DFT results

## Ti2N (P42/mnm), Co migration by the vacancy mechanism, on Ti's site, paired with a vacancy of Ti, rich limits set by the pure elements or spontaneous vacancies, ignoring other compounds
r2SCAN results
remark: this method missed its lab check; diffusion in real samples may be far faster
Ea for diffusion, equilibrium cv, Ti-rich: 5.74 eV
Ea for diffusion, equilibrium cv, N-rich: 3.53 eV

## gas-phase reaction Si(OMe)3(SMe) → Si(OMe)3 + SMe
ωB97M-V//PBE0-D3(BJ) results
remark: not checked against measurements
BDE at 298 K: 396.3 kJ mol⁻¹
reaction free energy at 298 K and 1 bar: 345 kJ mol⁻¹
reaction free energy at 500 K and 1 bar: 309 kJ mol⁻¹
reaction free energy at 700 K and 1 bar: 273 kJ mol⁻¹